Ca1 Ga1 O1 Y2 (P4/mmm) | MACE-MPA-0 (machine-learned potential) | shear modulus (VRH average) 47.33 GPa | polycrystalline Young's modulus (Hill) 116.9 GPa | single-crystal elastic constant C11 142.2 GPa | single-crystal elastic constant C12 52.86 GPa | single-crystal elastic constant C13 39.26 GPa | single-crystal elastic constant C33 119.8 GPa
C4H14I2CoN2O6 (P2_1/c) | DFT (PBEsol) | shear modulus (VRH average) 6.23 GPa | polycrystalline Young's modulus (Hill) 15.74 GPa | largest local spin magnetic moment μ_spin 2.501 μB | Poisson's ratio (Voigt–Reuss–Hill average) 0.262 | polycrystalline longitudinal elastic wave velocity vl 2.846 km s⁻¹ | vt (polycrystal) 1.615 km s⁻¹